First-principles data

gaseous Si(NMe2)(OH), name: (dimethylamido)(hydroxo)silicon | CCSD(T)//ωB97X-D3(BJ) (remark: not checked against measurements) | vertical ionization energy 8.77 eV | AIE 8.29 eV
one N atom on free-standing pristine graphene, where it lands | rev-vdW-DF2 on r2SCAN+rVV10 geometries | net magnetic moment 0.98 Bohr magnetons
amorphous In-Ga-O with In:Ga = 1:5, O atom (bonded to 1 In and 2 Ga at 1.82 to 2.16 Å), pristine, quenched model 2 | HSE06 on r2SCAN geometries (remark: such values missed their lab check; a learned potential made the glass) | ¹⁷O quadrupole coupling constant (C_Q) 6.26 MHz
clean W(110) surface, (cyclopentadienyl)tris(dimethylamido)hafnium adsorbed on a full inhibitor layer of methanesulfonic acid (bound by MeSO3H → CH3SO3* + ½ H2; 6.1 per nm²), less one molecule per cell,, cell footprint 1.48 nm² | rev-vdW-DF2//r2SCAN+rVV10 (remark: not checked against measurements) | molecular adsorption energy, E(surface + molecule) − E(surface) − E(molecule) -0.71 eV
aqueous Si–N cleavage in a silicon nitride cluster model (ring Si(NH2)2NH(SiH2NH), site Si(NH2)2-NH, etchant H3PO4), associative pathway, 3 additional explicit waters, etchant concentration 1 mol/L | ωB97M-V/SMD//B3LYP-D4 (remark: this method missed its lab check) | Eel(reactant complex) − Eel(separated reactants) -71.0 kJ mol⁻¹ | electronic energy of the Si–O bond-forming first transition state with respect to the separated reactants -64.4 kJ mol⁻¹ | electronic energy change from the separated reactants to the first intermediate (adduct) -116.9 kJ mol⁻¹ | electronic energy ΔE of the second TS (transfer of 2 H) measured from the separated reactants -103.4 kJ mol⁻¹ | electronic energy ΔE of intermediate 2 (adduct) referenced to the free reactants -177.2 kJ mol⁻¹ | electronic energy of the third saddle point (Si-N breaking) relative to the separated-reactant limit -166.2 kJ mol⁻¹
reaction Ti(N(CH3)2)2Cl* + AlH(CH3)2Cl* → TiH(N(CH3)2)2Cl* + Al(CH3)2Cl* on Al-terminated γ-TiAl(110) | harmonic transition-state theory on rev-vdW-DF2 (remark: this method missed its lab check on barriers; the barrier may be far too high, as the path may not begin at the reactant's lowest pose) | log₁₀(k_−1/s⁻¹), reverse step, per site with θ = 1 for each reacting adsorbate, T = 300 °C 1.3
a-SiO2 slab with 4.1 surface OH per nm², bis(cyclopentadienyl)dihydridomolybdenum adsorbed on a full inhibitor layer of (dimethylamino)trimethylsilane (bound by SiMe3(NMe2) + H* → SiC3H9* + C2H7N; 2.8 per nm²), 1.45 nm² supercell, gas pressure 10 Pa | transition-state theory on HSE06-D3(BJ)//r2SCAN+rVV10 (remark: not checked against measurements; one patch of a glass that a learned potential made; the slab has a lower form; with estimated vibrations) | common logarithm of the fraction of sites occupied by the intact molecule at equilibrium at 250 °C, disregarding reactions -7.8
bixbyite diindium trioxide in #206, substitutional Ir on the In site (Ir_In), most stable geometry for each charge state | DD-r2SCAN (remark: not checked against measurements) | ε(0/1+) − Ev 2.60 eV | pressure dependence of the (+1/0) level above EV, d(ET − EV)/dP 0 meV/GPa | rate of change with pressure of EC − ET for the (+1/0) level 35 meV/GPa
amorphous InGaZnO4 of low density (5.53 g/cm³), O atom (of a hydroxyl; neighbours Zn at 1.98 Å (which has 4 O), In at 2.15 Å (5 O), In at 2.49 Å (6 O); H at 1.020 Å; 1.02 Å from the defect) at interstitial H (charge +1; as a hydroxyl; nearest metals Zn at 2.3 Å, Ga at 2.5 Å, In at 2.6 Å, Zn at 2.8 Å and In at 2.9 Å) | HSE06 on r2SCAN geometries (remark: such values missed their lab check; a learned potential made the glass) | ¹⁷O quadrupole coupling constant (C_Q) -3.24 MHz | EFG tensor asymmetry 0.86
LaIr2 in Fd-3m, r2SCAN structure | r2SCAN + Boltzmann transport with a constant mean free path (remark: not checked against measurements) | transverse orbital magnetoresistance Δρ/ρ at Bλ = 100 T nm (averaged over three axes) 2.8 % | transverse orbital magnetoresistance Δρ/ρ at Bλ = 1000 T nm (averaged over three axes) 59 % | orbital LMR at B × MFP = 100 T nm (mean of three axes) 0.78 % | orbital LMR at B × MFP = 1000 T nm (mean of three axes) 10 %
clean Mo(110) surface, tricarbonyl(trimethylenemethane)ruthenium adsorbed on a full inhibitor layer of 3-hexyne (bound by hexyne → C6H9* + ½ H2; 3.3 per nm²), less one molecule per cell,, cell footprint 1.54 nm² | optB88-vdW//r2SCAN+rVV10 (remark: not checked against measurements) | molecular adsorption energy, E(surface + molecule) − E(surface) − E(molecule) -1.24 eV
the reaction Al(CH3CH(CH2)CH3)F2* → Al(CH3CH(CH2)CH3)F* + F* on Al/Rh-terminated RhAl(110) | harmonic transition-state theory on rev-vdW-DF2 (remark: this method missed its lab check on barriers) | lg(k_fwd/s⁻¹) at 200 °C 6.4 | lg(k_fwd/s⁻¹) at 300 °C 7.7 | lg(k_fwd/s⁻¹) at 400 °C 8.6 | log₁₀(k_−1/s⁻¹), reverse step, per site with θ = 1 for each reacting adsorbate, T = 300 °C 11.8 | reactive sticking coefficient at 300 °C (log10) 0.0
clean tetragonal SrTiO3(001) with SrO as the outermost layer, etch step *OH + *OH → *O + H2O(g) (H2O forming from OH and a neighbouring OH; once the site has reacted with 2 HBr), simulation cell with a 1.21 nm² cross-section parallel to the surface | r2SCAN+rVV10 (remark: the saddle covers only a later part of the step) | r(O-H) at the TS, bond formed 1.17 Å | O-H separation at the saddle point (bond broken in the reaction) 1.24 Å | O-Ti separation at the saddle point (bond broken in the reaction) 5.65 Å | O-Sr distance at the transition state, a bond that the reaction breaks, shorter of two 2.64 Å | r‡(O-Sr), longer of two cleaved bonds 4.28 Å | lower bound on the magnitude of the transition-state imaginary frequency 242 cm^-1
polar orthorhombic (Pca21) HfO2 with Sc on 6.25% of the cation sites and Ta on 6.25% of the cation sites, stress-free, one quasi-random Hf28Sc2Ta2O64 cell, uniform polarization reversal with oxygen crossing the cation planes, through Pbcm | r2SCAN+rVV10 | mean anion displacement relative to the cations 0.687 Å | path-averaged Z* per anion -2.04 e
an O vacancy near the interface of monoclinic ZrO2(001) on amorphous SiO2, 0.6 Å into the amorphous SiO2 from interface 1, at a site bonded to 1 Si + 1 Zr | HSE06 hybrid DFT (remark: one site in one model; this method missed its lab check; includes rebonding) | ΔQ (+2/0) 13.0 amu^½ Å
gas-phase dissociative ionization e⁻ + Zr(NMe2)(OH)3 → Zr(OH)3 + NMe2⁺ + 2 e⁻ | PBE0-D3(BJ)//ωB97X-D3(BJ) (remark: not checked against measurements; a ground state's spin is unsure; the ion is taken intact, though it has a lower isomer) | reaction threshold energy from thermochemistry at 0 K 12.23 eV
clean (10-10)-oriented InN surface, reaction Mg (adatom) + In (top layer) → Mg (top layer) + In (adatom) (an adatom's exchange into the top layer), cell cross-section 1.61 nm² parallel to the surface | r2SCAN+rVV10 | ZPE contribution to the activation energy -0.03 eV | change in zero-point energy on reaction 0.02 eV
Ti2CN in #141, substitutional Mo on the Ti site (Mo_Ti), ordered alloy | r2SCAN meta-GGA (remark: not checked against measurements) | E_sol(Mo), μ_Mo = E_bulk(Mo), μ_Ti = E_bulk(Ti) 2.52 eV
bare NiAl (110) substrate, surface Al atom (bonded to 6 Ni and 4 Al, and to N of the adsorbate; 0.1 Å above the adsorbate-free surface's top heavy atom) beside intact adsorbed NO, surface concentration Γ = 1.08 nm⁻² | RPBE ΔSCF on r2SCAN+rVV10 geometries (remark: its lab check passed, but had no case like this) | aluminum 2p3/2 core-electron binding energy shift (ΔCEBE) from the same level in the substrate 0.48 eV
bare TiN(100), reaction Ru(EtCp)(dmpd) → Ru(EtCp)* + dmpd* (Ru(EtCp)(dmpd) = (2,4-dimethylpentadienyl)(ethylcyclopentadienyl)ruthenium) at a full inhibitor layer of pyridine (bound by pyridine → C5H4N* + ½ H2; 4.5 per nm²), less one molecule per cell,, 1.78 nm² cell | optB88-vdW//r2SCAN+rVV10 (remark: not checked against measurements; a structure isn't fully relaxed; from a constrained structure, not a true saddle) | saddle-point energy relative to the isolated reactants 6.31 eV | ETS(inhibited) − ETS(uninhibited), each at its best site 6.32 eV
indium monophosphide in #216, sheared along [1-10] on (110), cell otherwise free to relax | r2SCAN meta-GGA | separation of the indium–phosphorus neighbours most extended by the load when sheared to 0% strain 2.558 Å | separation of the indium–phosphorus neighbours most extended by the load when sheared to 1.4% strain 2.558 Å | separation of the indium–phosphorus neighbours most extended by the load when sheared to 3.5% strain 2.558 Å | separation of the indium–phosphorus neighbours most extended by the load when sheared to 7% strain 2.559 Å | separation of the indium–phosphorus neighbours most extended by the load when sheared to 10.5% strain 2.561 Å | separation of the indium–phosphorus neighbours most extended by the load when sheared to 14% strain 2.564 Å
wurtzite ZnO in P63mc, No. 186, potassium-for-zinc substitution, overall spin moment 1 μB when the defect charge is 0, 0 μB when it is -1 | HSE06 hybrid DFT | ΔQ (0/-1) 2.95 amu^½ Å | maximum atomic displacement between charge states 0 and -1 0.17 Å
gaseous TiH2, name: titanium dihydride | ωB97X-D3(BJ) | harmonic frequency ω_1 (of 3 modes, lowest first) 534 cm^-1 | harmonic frequency ω_2 (of 3 modes, lowest first) 1578 cm^-1 | harmonic frequency ω_3 (of 3 modes, lowest first) 1594 cm^-1
the gas-phase ligand exchange MoO2Br2 + Al(C2H5)3 → MoO2(C2H5)Br + Al(C2H5)2Br | ωB97X-D3(BJ) | ΔS_rxn at 298 K and 1 bar 11.7 J/(mol K) | zero-point energy correction to the reaction enthalpy 1.9 kJ mol⁻¹
bare monoclinic HfO2(-111), reaction HfCp(NMe2)3 → Hf(C5H5)(NMe2)2* + NMe2* (dissociative adsorption), 1.31 nm² cell | HSE06-D3(BJ)//r2SCAN+rVV10 (remark: r2SCAN+rVV10 missed its lab check on barriers; a higher saddle may lie on the way; a more strongly bound state lies off this path; the saddle covers only a later part of the step; the saddle may be that of another motion) | Ea (relative to the adsorbed state) 0.73 eV | energetic span δE, max(Ej − Ei) with state j after state i 0.73 eV
sphalerite-type AlN with In occupying 8.33% of the cation sublattice, zero stress, one Al44In4N48 special quasirandom structure (SQS) | HSE06 on r2SCAN+rVV10 geometries (remark: not checked against measurements) | valence-band maximum relative to that of the wurtzite phase, aligned at the anions -0.16 eV | ΔCBM vs. wurtzite, anion alignment -0.38 eV
pair of neutral F and Se atoms in vacuum, pair potential normalized to the Coulomb repulsion of the bare nuclei, lowest electronic state obtained | scalar-relativistic r2SCAN (remark: not checked against measurements) | φ(r = 0.45 Å) 0.0865 | φ(r = 0.5 Å) 0.0708 | φ(r = 0.6 Å) 0.0491 | φ(r = 0.7 Å) 0.0343 | φ(r = 0.8 Å) 0.0228 | φ(r = 0.9 Å) 0.0145
CH2CNC adsorbed on Ru(0001) precovered with 3.9 CN per nm², 1.02 nm² cell | rev-vdW-DF2 (remark: the layer rearranges into a higher form than its reference, and a lower one may exist) | net QTAIM charge on the adsorbate -0.76 e | work function change upon adsorption, ΔΦ -0.04 eV | highest unscaled harmonic adsorbate frequency ω_max 3075 cm^-1
germanium, complex formed by an O interstitial defect and substitutional Si (O_i–Si_Ge), at the measured lattice, charge 0, atom: Si with 1 O at 1.61 Å and 3 Ge at 2.37 to 2.39 Å, part of the defect | r2SCAN ΔSCF (remark: such values missed their lab check; one k-point can split like atoms by about 0.3 eV; the frozen core may make Si's shifts 10 to 20% too large) | Si 2p BE shift referenced to the silicon-on-germanium defect with charge 0 0.38 eV | initial-state Si 2p binding-energy shift with respect to the Si_Ge defect with charge 0 0.03 eV | final-state contribution to the Si 2p core-level shift relative to Si on the Ge site in charge state 0 0.35 eV
Hf0.5Zr0.5O2:Er (Pca2₁, 6.25% cation-site substitution, 1.56% of O sites vacant for charge balance), ε_biax = 0%, (111) film, one Hf15Zr15Er2O63 SQS, monodomain, axes: 1 long, 3 along P (P = 0 in fluorite) | DFT-LDA (remark: not checked against measurements) | clamped-film piezoelectric coefficient d33,f along the film normal -1.47 pm/V
aqueous-phase hydrolysis of the Ga-O linkage by H3O⁺ in the GaF2(H2O)-OGa(OH)2(H2O) cluster representing Ga2O3, 3 more waters included explicitly, 1 mol dm⁻³ etchant, proceeds by hydrolysis | PBE0-D3(BJ)/SMD//B3LYP-D4 (remark: this method missed its lab check; includes the metal's uptake of water; the metal may hold too few waters; forms with a further bridge, which can be much lower, were left out) | reactant-complex free energy at 25 °C, referenced to the free reactants -14.6 kJ mol⁻¹ | Gibbs free energy of activation for Ga–O bond cleavage at 25 °C relative to the separated reactants 17.4 kJ mol⁻¹ | relative free energy of the product complex (PC) at 25 °C, with the sum of the isolated reactants set to zero -3.5 kJ mol⁻¹
iridium in #225, F in an interstitial site at the coherent twin boundary with (111) twin plane | RPBE on r2SCAN geometries (remark: not checked against measurements) | segregation energy at the lowest-energy site in the fault (negative = bound) -0.069 eV